DFT results

Calculations on neutral interstitial B in Hf3 Ir2 Mn1 (P4/mmm, No. 123) (periodic cell with 24 atoms) with PBEsol yield a density of states within about 0.4 eV of the Fermi energy of 0.548 states/eV per atom.
Calculations on an ultrathin sheet of H1 I1 Te1 Zr1 with PBEsol (remark: doubtful) yield an EA of 2.73 eV.
With PBEsol, we obtain for the (001) surface of Ir5Al6 (Immm) (6.3 Å film) a work function of 4.87 eV.
With r2SCAN, we obtain for Ag4 Ba1 Sb2 (001) (P42/mnm, No. 136) (11.2 Å thick layer) a density of states within about 0.2 eV of the Fermi energy of 0.226 states/eV per atom.
Calculations on a neutral Ca monovacancy in As2 Ca1 Ni2 Y1 (P-3m1, No. 164) (24 atoms per supercell, pure elements as reference) with WC (remark: doubtful: it includes the strain energy of another functional's geometry) yield an E_f of 4.09 eV.
Calculations on substitutional Pd on the Au site in Au12 Ge1 (Im-3, No. 204) (1/24 substitution) with PBEsol (remark: doubtful) yield a density of states within about 0.4 eV of the Fermi energy of 0.358 states/eV per atom.
With SevenNet-l3i5 (machine-learned potential), we obtain for Sn3 Sr1 Ti1 (P63/mmc, No. 194) a frequency of the lowest Γ-point optical mode (negative values denote imaginary frequencies) of 35.94 cm^-1.
With r²SCAN+D3(BJ)-ATM, we obtain for the (11-20) surface of RbScS2 (R-3m) (7.6 Å film) an IP of 4.69 eV.
Calculations on a neutral Pd monovacancy in Pd1 Pt1 Si1 (P4/nmm, No. 129) (periodic cell with 24 atoms) with r2SCAN yield a density of states within about 0.4 eV of the Fermi energy of 0.214 states/eV per atom.
With TM, we obtain for a (10-10) film of MgLaPd2Ge2 (about 8 Å thick (on the ordered crystal's own axes)) a work function of 4.52 eV.
With r2SCAN, we obtain for Cu1 Ru1 Zn2 (110) (Fm-3m, No. 225) (6.2 Å thick layer) a surface energy of 1.72 J/m^2.
With PBEsol, we obtain for a neutral Mn-on-Zr antisite in MnV2ZrO6 (R3) (40-atom cell) a net spin magnetisation per cell of 1 Bohr magnetons and a maximum atom-resolved spin moment of 4.063 Bohr magnetons.